r2SCAN run on AuSnInSe₃(110) (space group Cmcm, no. 63), d_slab = 11.5 Å finished: electron affinity (EA) = 4.80 eV
OFR2 run on Hg₄Ag₄Pd (space group I4/mmm, no. 139) (remark: doubtful: it includes the strain energy of another functional's geometry) finished: alloy formation enthalpy from the I4/mmm parent compounds Hg₄Ag₅ and Hg₄Pd₅ = -11.43 meV atom⁻¹